rev-vdW-DF2 predicts that trigonal GeBiSb₃S₇ (#156) has a formation energy per atom of -0.38 eV/atom.

r2SCAN+D3(BJ) gives Ga4TeSe3 (P-3m1) (+6.75% shear strain between [11-20] and [0001]) a computed min. direct gap of 1.046 eV.